Calculated properties

crystal & space group & system & method & remark & result \\
\hline
a-InGaZnO$_4$ surface at a coverage of 6.9 OH/nm² & - & band of the Ga-F stretch of F bonded to Ga and W (mixed with the W-O stretch of OH bonded to Ga and W; one mode per cell) at the reacting site before the step O-WF5* + H2O → O-WF4(OH)* + HF (earlier: WF6 binds at O-H and loses F as HF), 1.2 nm² cell & DFT (PBEsol) & such values missed their lab check in r2SCAN+rVV10; one small patch, and a learned potential made the glass & vibrational frequency in the harmonic approximation 443 cm^-1 \\
SiI$_3$N(C(CH$_3$)(NCH$_3$))(CH$_3$)* on NiSi(010), Ni/Si termination, axis setting b < a < c & - & - & rev-vdW-DF2 & a lower, chelated state may have been missed & longest Si-I bond length in the adsorbate 2.51 Å \\
m-ZrO$_2$ & - & carbon on the oxygen site (CO), on the O site with 3 Zr neighbours at a mean 2.09 Å, net spin 2 μB at charge +2 and 1 μB at charge +1, in a metastable form at charge +2 & HSE06 hybrid DFT & one charge is never the lowest (negative U); the host also self-traps holes; such values missed their lab check & photoluminescence linewidth at 0 K for recombination of a valence-band hole with the defect in charge state +1 0.53 eV \\
polar orthorhombic (Pca21) ZrO$_2$ with Mg on 6.25% of the cation sites and compensating vacancies on 3.12% of the O sites & - & clamped to the polar phase's (001) plane at +2% biaxial strain, in its own lowest orientation, one quasi-random Zr30Mg2O62 cell & r2SCAN+rVV10 & - & mean Mg charge state from Bader partitioning, positive for electron loss 1.77 e; mean Zr charge state from Bader partitioning, positive for electron loss 2.68 e; mean O charge state from Bader partitioning, positive for electron loss -1.35 e \\
Ru(0001) with 0.25 ML of O in hcp hollows, (2×2) & - & band of the scissor of CH2 bonded to C and two Ru (mixed with the antisymmetric deformation of CH3 bonded to C; one mode per cell) at the reacting site after the step ZnEt2 → ZnEt* + Et*, 1.0 nm² cell & rev-vdW-DF2 & such values missed their lab check in r2SCAN+rVV10; the product may have lower forms & vibrational frequency in the harmonic approximation 1372 cm^-1 \\
(001)-oriented SnF$_4$ surface & - & reaction Sn(tfac)3* + F* + Htfac(g) → Sn(tfac)4* + HF(g) (tfac = trifluoroacetylacetonate) at a top Sn atom (originally bonded to 6 F), 1.65 nm² cell & RPBE//r2SCAN+rVV10 & not checked against measurements; a state is an ion pair, not a neutral adsorbed molecule; a state may be metastable; crowded by its periodic images & reaction energy of the ligand's uptake 0.31 eV \\
h-BN & P6$_3$/mmc, hexagonal & pair made of carbon on the nitrogen site and carbon on the nitrogen site (CN–CN), at the measured lattice, charge -1, spin 1/2, about C2v symmetry, nucleus: C with 3 B at 1.48 to 1.50 Å, part of the defect and with the most spin, mean of 2 alike & PBEsol on HSE06 geometries & - & ¹³C Fermi contact term a 8.07 MHz; dipolar part of the ¹³C hyperfine interaction, (A∥ − A$_{iso}$)/2 25.7 MHz; net unpaired spin inside the atomic Voronoi polyhedron 0.288 electrons \\
initially bare hexagonal La2O3(0001), after adsorbing 5.8 HF per nm² & - & 1.20 nm² cell & r2SCAN+rVV10 & a rebuilt layer, which a real surface needn't reach & mean net atomic charge (Bader) before modification, surface La that gains 1 added F neighbors 2.09 e; Q$_{Bader}$ (mean, after modification) of surface La bonded to 1 added F 2.16 e; avg. La-O back bond length, surface before modification, intact bonds, surface La with 1 added F 2.497 Å; mean d(La–O) of intact back bonds, post-modification, surface La with 1 added F 2.459 Å \\
ZnS & P63mc & cleavage on the (0001) plane, wurtzite structure, cut between atomic planes 2.34 Å apart, with Zn outermost on one side and S on the other & r2SCAN meta-GGA & on a k-mesh that may miss the band edges & theoretical bandgap at a rigid opening displacement of 1.05 Å 0.60 eV; theoretical bandgap at a rigid opening displacement of 1.4 Å 0.00 eV; theoretical bandgap at a rigid opening displacement of 1.9 Å 0.00 eV; theoretical bandgap at a rigid opening displacement of 2.6 Å 0.00 eV; theoretical bandgap at a rigid opening displacement of 3.6 Å 0.00 eV \\
wurtzite ZnO with Zr on 4.17% of the cation sites and compensating vacancies on 4.17% of the cation sites & - & stress-free, one quasi-random Zn44Zr2O48 cell, single domain & r2SCAN+rVV10 & this method missed its lab check & d$_{33}$ 17.5 pm/V; d$_{31}$ -8.1 pm/V; d$_{15}$ -14.6 pm/V; d33,f piezo coefficient of a clamped thin film (c-axis direction) 7.59 pm/V \\
transition state for the oxidative addition reaction W(CO)$_5$ + HF → WHF(CO)$_5$ in the gas phase & - & singlet path & ωB97X-D3(BJ) & - & breaking fluorine–hydrogen bond distance 1.41 Å; F-H Mayer bond order (breaking bond) 0.25; W···F separation in the nascent bond 2.18 Å; Mayer bond order of the forming W-F bond 0.46; W···H separation in the nascent bond 1.76 Å; Mayer bond order of the forming W-H bond 0.45 \\
a 6-atom Al cluster on bare GaN(10-10) & - & lowest form found, unreacted with the surface & rev-vdW-DF2 & the same calculation in r2SCAN+rVV10 missed its lab check; the intact adatom is only metastable; a larger cell may hold a lower, longer shape; the flat form isn't level & binding energy per atom relative to isolated adatoms (positive = bound) 0.62 eV; E$_{detach}$ (one atom to an isolated adatom) 0.59 eV \\
polar orthorhombic (Pca21) ZrO$_2$ with In on 6.25% of the cation sites and compensating vacancies on 1.56% of the O sites & - & (111) film at 0% biaxial strain, one quasi-random Zr30In2O63 cell, uniform polarization reversal through the tetragonal structure & HSE06 on r2SCAN+rVV10 geometries & not checked against measurements & barrier height for polarization switching 29.8 meV per formula unit \\
HfZrO4 & Pc & Au on Hf's site, polar orthorhombic phase, Hf and Zr in alternate (001) planes, charge -2, spin 1/2, about C1 symmetry, nucleus: O with 1 Hf at 2.01 Å, 1 Zr at 2.10 Å and 1 Au at 2.16 Å, 2.16 Å from the atom with the most spin & DD-PBE0 on HSE06 geometries & - & isotropic part of the ¹⁷O hyperfine tensor -69.4 MHz; ¹⁷O dipolar hyperfine coupling T (A∥ = a$_{iso}$ + 2T) -18.7 MHz; ¹⁷O quadrupole coupling constant -4.13 MHz; net unpaired spin inside the atomic Voronoi polyhedron 0.115 electrons \\
[Ru(C$_2$H$_3$N$_3$)$_2$(OH)(H$_2$O)$_3$]2+ in water & - & octahedral, doublet, ligand bound by 2 ring N, protonated at ring N ×2; ligand, in any protonation state: 1,2,4-triazole & B3LYP-D4/C-PCM with no outer waters & - & shortest bond length from Ru to the ligand's ring N 2.019 Å; longest bond length from Ru to the ligand's ring N 2.031 Å; Ru–OH distance 1.922 Å; length of the shortest Ru–OH₂ bond 2.115 Å; Ru–H2O bond length (max) 2.146 Å \\
W_Sn-doped Zn$_2$SnO$_4$ (P$_{4122}$) at 12.5% site fraction, 1.5×10²¹ W/cm³ & - & periodic array of neutral dopants, at the undoped r2SCAN lattice, no spin-orbit coupling & HSE06 on r2SCAN geometries & not checked against measurements & VBM energy of the doped crystal relative to the pristine VBM, after alignment at the host cores -0.003 eV; fraction of spectral weight preserved at the valence band edge 98 %; percentage contribution of tungsten to the valence band maximum (VBM) 0.2 %; VBM exchange splitting ΔE$_{ex}$ (minority − majority) 0.016 eV; doping-induced conduction band edge shift (aligned at the host cores) 0.144 eV; Bloch spectral weight of the CB edge 92 % \\
sinoite (Si$_2$N$_2$O) & - & pair made of boron on the silicon site and carbon on the nitrogen site (BSi–CN), in its lowest form at each charge & r2SCAN meta-GGA & the pair may not be bound; not checked against measurements & P$_{min}$ (q = -2, E$_F$ at VBM), lowest principal value of the elastic dipole tensor P$_{ij}$ (P > 0 for expansion) -0.3 eV; P$_2$ (principal elastic dipole components ordered P$_1$ ≤ P$_2$ ≤ P$_3$, positive = expansive), q = -2, E$_F$ = E$_{VBM}$ 3.9 eV; P$_1$ in the -2 charge state for E$_F$ = E$_v$ (elastic dipole principal values ordered P$_1$ ≥ P$_2$ ≥ P$_3$, positive for dilatation of the crystal) 4.9 eV \\
amorphous InGaO_x (In/Ga = 1/2) & - & Ga atom (bonded to 5 O; 2.56 Å from the defect) at an O vacancy holding two H (charge +2; as one H on metal and a hydroxyl; the missing O was bonded to 2 In and 1 Ga; nearest metals Ga at 1.9 Å, In at 2.7 Å, Ga at 3.0 Å, Ga at 3.2 Å and In at 3.4 Å) & LAK on r2SCAN geometries & such values missed their lab check; a learned potential made the glass & gallium-71 quadrupolar coupling C_Q -11.5 MHz \\
a-In–Ga–Zn–O with cation ratio In:Ga:Zn = 2:3:1 & - & Zn atom (neighbours O at 1.99, 2.00, 2.04, 2.13 and 2.25 Å; nearest metal Ga at 2.66 Å; 4.32 Å from the defect) at an O vacancy holding one H (charge 0; as H on metal; the missing O was bonded to 1 In, 2 Ga and 1 Zn; nearest metals Ga at 1.8 Å, Ga at 2.2 Å, In at 2.4 Å, Zn at 2.9 Å and Ga at 3.6 Å) & LAK on r2SCAN geometries & not checked against measurements; a learned potential made the glass; it may ionize in a larger cell; the isotropic part lacks core polarization; this form is never the stable one in HSE06 & Fermi contact term a$_{iso}$ for ⁶⁷Zn 62.9 MHz; smallest-magnitude principal value of the ⁶⁷Zn hyperfine tensor 57.0 MHz; principal ⁶⁷Zn hyperfine coupling constant of intermediate magnitude 58.8 MHz; principal ⁶⁷Zn HFCC (largest in magnitude) 72.9 MHz \\
amorphous InGaO_x (In/Ga = 1/5) & - & Ga atom (bonded to 4 O at 1.84 to 1.88 Å) (the higher in coupling of 2 such), defect-free, quenched sample 6 & r2SCAN with semicore states & such values missed their lab check; a learned potential made the glass & gallium-71 quadrupolar coupling C_Q 21.1 MHz \\
Si(111) with one chemisorbed hydrogen atom on every atop site & - & recoil ejection of H from the surface, kick 50° from the outward normal at a random open azimuth to the H atom, which has 1 H-Si bond to the surface and is outermost, 1.15 nm² cell at 0 K & r2SCAN molecular dynamics & this method missed its lab check on differences between elements' cohesive energies; a weaker kick sends it skimming sideways, and might free it in the end; from the kinematics of one elastic head-on hit from behind, so not a sputtering threshold & minimum incident He ion energy to reach the recoil threshold 7.28 eV; minimum incident Ne ion energy to reach the recoil threshold 25.8 eV; minimum incident Ar ion energy to reach the recoil threshold 48.8 eV; minimum incident Kr ion energy to reach the recoil threshold 99.7 eV; minimum incident Xe ion energy to reach the recoil threshold 155 eV; electron energy at which the maximum energy transfer T$_{max}$ equals the threshold recoil energy 2.15 keV \\
CHCCCH* on Al/Ru-terminated RuAl(110) & - & - & RPBE//rev-vdW-DF2 & the same calculation in rev-vdW-DF2 missed its lab check & adsorbate binding energy (negative = attractive) -2.97 eV; formation energy referenced to gas-phase CH$_4$ and H$_2$ 6.04 eV \\
an O vacancy with added H and OH near the interface of SiO2 on Si0.5Ge0.5(001) strained to Si & - & 0.3 Å into the Si0.5Ge0.5 from interface 1 & HISS & one site in one model; a lower structure may be missing; not checked against measurements & binding energy (positive if bound) relative to a free H atom and a free OH radical (charge 0 before and after) 6.66 eV; binding energy (positive if bound) relative to a free H atom and a free OH radical (Fermi level at the VBM of Si0.5Ge0.5) 6.66 eV; binding energy (positive if bound) relative to a free H atom and a free OH radical (Fermi level at mid-gap of Si0.5Ge0.5) 6.66 eV; binding energy (positive if bound) relative to a free H atom and a free OH radical (Fermi level at the CBM of Si0.5Ge0.5) 6.66 eV \\
beta-Ga$_2$O$_3$ & - & pair made of beryllium on the gallium site and tin on the gallium site (BeGa–SnGa), charge +1, at a 4-fold site of Ga and a 6-fold site of Ga, Cs symmetry, atom: the defect's Be, with 4 O as neighbours & HSE06 at r2SCAN's lattice & - & ω$_E$ (stiffest axis, all other atoms clamped) 778 cm^-1 \\
substitutional P at the Si of a dangling bond backed by two N and one O, close to the interface between a Si$_2$N$_2$O overlayer and Si(001) & - & 3.4 Å into the amorphous Si2N2O from interface 2 & HSE06 hybrid DFT & one site in one model & net spin magnetic moment in charge state -1 1 Bohr magnetons; nearest-neighbor distance of the P atom, to N, charge state -1 1.711 Å; atomic charge of P in the intrinsic atomic orbital basis, charge state -1 0.68 e; largest Hirshfeld-projected spin on any one atom, an P atom, charge state -1 0.59 Bohr magnetons \\
orthorhombic Ag$_3$Sn & Pmmn, orthorhombic & D0a structure, axes b < c < a, in tension along [001], other stresses relaxed & r2SCAN meta-GGA & past the first instability in r2SCAN & volumetric strain at a tensile strain of 17.5% 6.1 %; volumetric strain at a tensile strain of 20% 6.9 %; volumetric strain at a tensile strain of 22.5% 7.7 %; volumetric strain at a tensile strain of 25% 8.4 %; volumetric strain at a tensile strain of 27.5% 9.0 % \\
amorphous InZnO_x (In/Zn = 2/1) & - & O atom (bonded to 2 In and 2 Zn; 3.78 Å from the defect) at an O vacancy (charge +2; the missing O was bonded to 2 In and 1 Zn; nearest metals In at 2.4 Å, Zn at 2.6 Å, In at 2.8 Å, In at 3.0 Å and In at 3.1 Å) & r2SCAN meta-GGA & not checked against measurements; a learned potential made the glass; without the cell's charged background, about 0.2 eV higher per unit of positive charge; with the core hole its sign may differ & initial-state O 1s core-level shift (CLS) from the mean O binding energy in the defect-free film -0.15 eV; O 1s binding energy shift in the initial-state approximation, relative to the same atom without the defect -0.22 eV \\
Ga_Ag at the fcc Ag Σ9 (221)[1$\bar{1}$0] symmetric tilt grain boundary & - & one Ga atom per 0.51 nm² of boundary, pulled along its normal at 0 K with the lateral lattice held, 80-site bicrystal 5.8 Å across at its narrowest with boundaries 14 Å apart & r2SCAN meta-GGA & not checked against measurements; the boundary with Ga gave way in part first, so it may depend much on the loading steps; the clean boundary gave way in part first, so it may depend much on the loading steps; too small to tell from the scatter between runs & relative change in theoretical tensile strength from the clean GB -1.7 % \\
fluorinated wurtzite ZnO(10-10), with 11.9 F per nm² & - & ligand transfer F* + B(OCH3)3 → OCH3* + BF(OCH3)2, which hands OCH3 to a top Zn atom (originally bonded to 4 F and 1 O), 1.34 nm² cell & RPBE//r2SCAN+rVV10 & r2SCAN+rVV10 missed its lab check on barriers; a higher saddle may lie on the way; a lower path may exist; the saddle covers only part of the step; the surface is metastable, as it has a lower form & E$_a$,rev (from the adsorbed products) 0.13 eV \\
clean Ta(110) & - & surface Ta atom (bonded to H and 10 Ta; level with the adsorbate-free surface's top heavy atom; one of 2 alike) beside the adsorbed product of the step N2H4 → NHNH2* + H* (N2H4 dissociates at a bond to H), coverage 0.81 per nm² & r2SCAN ΔSCF on r2SCAN+rVV10 geometries & the product may have lower forms & Ta 4f7/2 binding energy (referenced to the Fermi level, calibrated to one measured line) 22.01 eV; Ta 4f7/2 CLS relative to the substrate component 0.45 eV; ΔBE_initial(Ta 4f7/2) vs. substrate peak 0.56 eV; final-state (screening) contribution to the Ta 4f7/2 binding energy shift from the substrate line -0.11 eV \\
a free-standing (110) film of 6 cation layers cut from rutile (P42/mnm) TiO2 & - & 2×1 cell, bare, doped with 1 Ce for Ti per 38 Å² cell, dopants in the outermost cation layer & r2SCAN on r2SCAN+rVV10 geometries & the same calculation in r2SCAN+rVV10 missed its lab check & ΔE$_{seg}$(Ce) relative to the middle of the film, < 0 if favorable -0.734 eV per Ce \\
ion-pair production in the gas phase (e + [AlI$_3$]2 → AlI$_3$⁺ + AlI$_3$⁻ + e) & - & - & CCSD(T)//ωB97X-D3(BJ) & not checked against measurements & 0 K thermochemical threshold energy 8.64 eV \\